Simulation summary

| compound | space group | system | theory | remark | result |
|---|---|---|---|---|---|
| Sc2TeSe2 | Immm, No. 71 | - | r2SCAN+rVV10 | - | incompressibility 49 GPa |
| W3SnTi3Pb2O18 | P-1, No. 2 | - | r2SCAN | - | rigidity modulus 58 GPa; E 149 GPa |
| MgCu2Te2 | P-3m1, No. 164 | - | r2SCAN+rVV10 | - | calculated minimum direct band gap 1.29 eV |
| GdTa3O6 | P6322 | - | r2SCAN | - | rigidity modulus 111 GPa; E 275 GPa |
| GaInCs2Te4 | C2/c, No. 15 | - | HSE06 | - | calculated minimum direct band gap 2.26 eV |
| BiLa6S7 | R3, No. 146 | (02-21) surface | r2SCAN | - | specific surface energy 0.61 J m⁻² |
| Bi6Ba5O18 | P321, No. 150 | - | r2SCAN | - | atomic volume 16.5 A^3/atom |
| YTiSi | P4/nmm | - | r2SCAN+rVV10 | - | incompressibility 95 GPa |
| Hf4N5 | I4/m | spin-orbit: if heavy | Ziman's formula (on r2SCAN's electron-phonon coupling, with PBEsol's spin-orbit correction) | - | temperature coefficient of resistivity (TCR) due to electron-phonon scattering at 300 K 0.409 % per K |
| PbTb5Te5 | C2/m | - | isotropic Eliashberg theory in r2SCAN | - | superconducting Tc within the isotropic approximation to Eliashberg theory 0.0 K |
| InRbCsSb2 | Pnma, No. 62 | - | r2SCAN | - | electronic dielectric permittivity εel (r2SCAN meta-GGA) 7.19 |
| Ag3PSe4 | P-43m, No. 215 | spin polarisation off | r2SCAN+rVV10 | - | ΔHf -0.07 eV atom⁻¹ |
| delafossite AgAlO2 | R-3m | carriers: holes | a model fitted to full electron-phonon transport (PBEsol, on bands fitted to HSE06's) | not converged | optimal orientation-averaged p-type S²σ from a model fitted to full e-ph matrix elements 60 μW/(cm K²) |
| Zr4CN3 | P3m1, No. 156 | - | r2SCAN | - | rigidity modulus 168 GPa; E 411 GPa |
| In4RbAs4 | P-3m1, No. 164 | - | r2SCAN | - | calculated band gap 0.00 eV |
| BP3O6N2 | P1, No. 1 | (10-1) surface | r2SCAN | may be polar | specific surface energy 1.19 J m⁻² |